DFT results

Ti6Si2P in P-62m
functional: DFT-r2SCAN
shear modulus G: 94.3 GPa
Young's modulus of elasticity: 235 GPa
Poisson's ratio: 0.25
density: 4.52 g/cc
inverse volume compressibility: 154 GPa
Ranganathan–Ostoja-Starzewski anisotropy index: 0.17

Rb2Sb2OF10 in P2_1/c, No. 14
functional: DFT-r2SCAN
shear modulus G: 8.3 GPa
Young's modulus of elasticity: 21.1 GPa
Poisson's ratio: 0.27
density: 4.09 g/cc
inverse volume compressibility: 15.0 GPa
Ranganathan–Ostoja-Starzewski anisotropy index: 1.2

LaY2Co2 in C2/c, No. 15
functional: DFT-r2SCAN
shear modulus G: 16.2 GPa
Young's modulus of elasticity: 42.9 GPa
Poisson's ratio: 0.33
density: 6.06 g/cc
inverse volume compressibility: 38.2 GPa
Ranganathan–Ostoja-Starzewski anisotropy index: 2.6

Y6PdBr10 in P-1
functional: r²SCAN+rVV10
shear modulus G: 14.3 GPa
Young's modulus of elasticity: 35.3 GPa
Poisson's ratio: 0.24
density: 4.57 g/cc
inverse volume compressibility: 21.6 GPa
Ranganathan–Ostoja-Starzewski anisotropy index: 1.1

LaRh2AsP in P4/nmm, No. 129
functional: DFT-r2SCAN
shear modulus G: 69.4 GPa
Young's modulus of elasticity: 181 GPa
Poisson's ratio: 0.30
density: 8.40 g/cc
inverse volume compressibility: 151 GPa
Ranganathan–Ostoja-Starzewski anisotropy index: 0.07

Ba2SnAsP in P2_1/m, No. 11
functional: r²SCAN+rVV10
shear modulus G: 12.1 GPa
Young's modulus of elasticity: 32.6 GPa
Poisson's ratio: 0.35
density: 5.12 g/cc
inverse volume compressibility: 33.8 GPa
Ranganathan–Ostoja-Starzewski anisotropy index: 2.8

Y2W2C3 in C2/m, No. 12
functional: DFT-r2SCAN
shear modulus G: 117 GPa
Young's modulus of elasticity: 288 GPa
Poisson's ratio: 0.23
density: 9.34 g/cc
inverse volume compressibility: 173 GPa
Ranganathan–Ostoja-Starzewski anisotropy index: 0.37

perovskite dysprosium chromite
functional: r²SCAN+U
shear modulus G: 107 GPa
Young's modulus of elasticity: 274 GPa
Poisson's ratio: 0.28
density: 7.99 g/cc
inverse volume compressibility: 210 GPa
Ranganathan–Ostoja-Starzewski anisotropy index: 0.14
experimental value: density 7850 kg/m³

Ti2MnIr2CuAl2 in P-4m2, No. 115
functional: DFT-r2SCAN
shear modulus G: 109 GPa
Young's modulus of elasticity: 280 GPa
Poisson's ratio: 0.28
density: 9.98 g/cc
inverse volume compressibility: 211 GPa
Ranganathan–Ostoja-Starzewski anisotropy index: 0.25

Sc5Si2Se2 in Cmce, No. 64
functional: DFT-r2SCAN
shear modulus G: 52.5 GPa
Young's modulus of elasticity: 131 GPa
Poisson's ratio: 0.25
density: 4.20 g/cc
inverse volume compressibility: 87.3 GPa
Ranganathan–Ostoja-Starzewski anisotropy index: 0.38

TiPd2Zn in Pmmn
functional: DFT-r2SCAN
shear modulus G: 53.8 GPa
Young's modulus of elasticity: 146 GPa
Poisson's ratio: 0.36
density: 9.28 g/cc
inverse volume compressibility: 171 GPa
Ranganathan–Ostoja-Starzewski anisotropy index: 0.73

LaPt5 in P6/mmm, No. 191
functional: DFT-r2SCAN
shear modulus G: 76.5 GPa
Young's modulus of elasticity: 203 GPa
Poisson's ratio: 0.33
density: 16.5 g/cc
inverse volume compressibility: 194 GPa
Ranganathan–Ostoja-Starzewski anisotropy index: 0.11